Simulation summary

Formula & Symmetry & Case & Functional & Remark & Result \\
\hline
GaInO$_{4}$Zn & - & lattice O atom given an initial recoil energy, layered structure with Ga/Zn ordering, lattice parameters b < a < c, bonded to 1 Ga and 3 In, 182-atom cell, 0 K, knock-on direction roughly 3° off [010], 43° away from the nearest bond direction, path passing 0.2 Å from the O atom 3.3 Å ahead, one trajectory after a 15.7 eV recoil & r2SCAN molecular dynamics & may be off, as a trajectory didn't conserve energy well & E$_{kin}$ of the PKA at 27.36 fs 4.03 eV; E$_{kin}$ of the PKA at 42.33 fs 2.17 eV; E$_{kin}$ of the PKA at 62.83 fs 0.14 eV; E$_{kin}$ of the PKA at 93.12 fs 0.19 eV; E$_{kin}$ of the PKA at 141.31 fs 0.10 eV; E$_{kin}$ of the PKA at 210.94 fs 0.42 eV \\
pristine Al(111) slab & - & band of the rock of CH3 bonded to Si (the highest in wavenumber of 3 such; 3 modes per cell) at the reacting site before the step SiMe3* → SiMe2* + Me* (earlier: SiMe3(NMe2) dissociates at its bond to NMe2), 1.1 nm² supercell & r2SCAN+rVV10 & such values missed their lab check in r2SCAN+rVV10 & intensity-weighted average harmonic wavenumber 835 cm-1; harmonic vibrational frequency upon H-to-D isotopic substitution 693 cm-1 \\
gas-phase reaction RuCp2 + Si(NH2)4 → Ru(NH2)Cp + Si(NH2)3(cyclo[CHCHCHCHCH]) & - & second reactant: a molecular model of an amino group; surface modeled: silicon nitride & ωB97X-D3(BJ) & - & ZPE correction to the TS enthalpy relative to the isolated reactants (singlet surface, step 1 of 2) 4.8 kJ/mol \\
H interstitial near the m-ZrO$_{2}$(001)/a-SiO$_{2}$ interface & - & 6.8 Å from interface 2 on the amorphous SiO$_{2}$ side, Fermi level at the monoclinic ZrO$_{2}$ VBM, H$_{2}$ molecules as reference, 1 O neighbours (q = +1), 1 Si neighbours (q = -1) & r²SCAN & one site in one model; not checked against measurements & ΔH$_{f}$ (q = 0) 2.28 eV; ΔH$_{f}$ (q = -1) 5.23 eV \\
CeO$_{2}$ & Fm$\bar{3}$m, cubic & fluorite structure, uniaxial tension along [100], all other stress components relaxed & r²SCAN & run without spin, though a magnetic state lies lower at the highest stress; past the first instability in r2SCAN & true tensile stress at 37.5% strain 74.4 GPa; true tensile stress at 40% strain 75.6 GPa; true tensile stress at 42.5% strain 76.6 GPa; true tensile stress at 45% strain 77.1 GPa; true tensile stress at 47.5% strain 77.2 GPa; true tensile stress at 50% strain 77.0 GPa \\
α-cristobalite SiO$_{2}$(101) with a single-silanol density of 4.9 nm⁻² & - & band of the antisymmetric deformation of CH3 bonded to In (4 modes per cell) at the reacting site after the step Hf-O-H* + InMe3 → Hf-O-InMe2* + CH4 (earlier: HfCl4 binds at O-H and loses Cl as HCl, then H2O replaces the grafted group's Cl with OH, releasing HCl (three times)), 1.6 nm² supercell & GGA-PBEsol & not checked against measurements; noisy force constants; the product may have lower forms & absolute IR intensity A per cell (E-field perpendicular to the surface) 1.1 km/mol \\
bare β-Si3N4(0001) & - & N atom (bonded to N, and to N and Si of the surface) of intact adsorbed N2O, coverage 0.67 per nm² & r2SCAN ΔSCF on r2SCAN+rVV10 geometries & not checked against measurements; the surface is metastable, as it has a lower form & initial-state part of the N 1s XPS chemical shift relative to nitrogen bonded to one neighboring nitrogen in N$_{2}$O vapor 2.08 eV \\
complexation reaction [TeO(OH)$_{2}$(H$_{2}$O)] + H$_{2}$O$_{2}$ ⇌ [Te(HO$_{2}$)(OH)$_{3}$] + H$_{2}$O in aqueous medium & - & ligand, in any protonation state: peroxide & PBE0-D3(BJ)/SMD//B3LYP-D4 with no outer waters & not checked against measurements, and ωB97M-V/SMD's mean absolute error on binding constants is 9.3 log units & decimal logarithm of the equilibrium constant K at 25 °C -0.1 \\